Task: estimate the r2SCAN+rVV10 result for BaPdF4 (space group Cmc21).
Answer: E_f -2.84 eV/atom

Q: What does PBEsol give for Al2BaGe2 (space group I4/mmm)?
A: The magnetic moment per atom is 0.00 μ_B/atom.

Q: What does r2SCAN give for TiNbC2 (space group R-3m)?
A: The mass per unit volume is 6.39 g/cm³, the formation energy with respect to competing phases is 7 meV per atom, the E_coh is 7.42 eV/atom and the N(EF) is 0.30 per eV per atom.

Task: estimate the evGW0 from r2SCAN result for ScSe2Tl (space group R-3m).
Answer: minimum direct band gap (evGW0) 2.74 eV